Simulation summary

Li6PO5Br (space group F-43m), neutral Br-site vacancy (VBr), 52-atom supercell by PBE0-1/3 → computed widest gap near the Fermi level 4.694 eV, computed gap between filled and empty levels 2.568 eV, net spin moment of the cell 1 μB, largest spin moment on one atom 0.009 μB
beta-silicon nitride, substitutional Pb impurity at the Si site (PbSi), doped with 8.33% lead by r²SCAN → computed widest gap near the Fermi level 2.980 eV, computed gap between filled and empty levels 2.980 eV [experiment: undoped Si3N4 (amorphous): band gap = 5.0 eV (approximate value)]
Zn2TiO4 (space group Fd-3m), Li substituting for Zn, 1 in 8 by r2SCAN+D3(BJ) (remark: doubtful: the moment doesn't fit the electron count, so bands are partly filled on this k-mesh) → computed widest gap near the Fermi level 3.764 eV, computed gap between filled and empty levels 0.000 eV [experiment: undoped Zn2TiO4 (cubic inverse spinel, Fd-3m): optical gap = 3.56 eV (direct Tauc plot, phase assigned within multiphase powder, diffuse reflectance Tauc plot)]
RbK3Na2As2 (rubidium potassium sodium arsenide) (space group P3m1), neutral Na-on-K antisite defect (NaK) (next to 4 As, 4 K and 3 Na), 32-atom supercell by HISS → computed widest gap near the Fermi level 0.915 eV, computed gap between filled and empty levels 0.915 eV
BaLaNO (space group Pmc2_1), substitutional P impurity at the N site (PN), doped with 25% phosphorus by PBEsol → computed widest gap near the Fermi level 1.263 eV, computed gap between filled and empty levels 1.263 eV
Ga3AlP4 (gallium aluminum phosphide) (space group I-42m) by OFR2 → computed widest gap near the Fermi level 1.700 eV, computed gap between filled and empty levels 1.700 eV
silver chloride (AgCl) (space group R3m), substitutional S impurity at the Cl site (SCl) (site 2 of 3), substituted fraction x = 1/12 by PBEsol → computed widest gap near the Fermi level 0.825 eV, computed gap between filled and empty levels 0.000 eV [experiment: undoped AgCl (Fm-3m): band gap = 3.25 eV (indirect)]
CaMg2PBi (space group P3m1), neutral Bi-on-P antisite, 45-atom cell by HSE06 → computed widest gap near the Fermi level 1.219 eV, computed gap between filled and empty levels 1.219 eV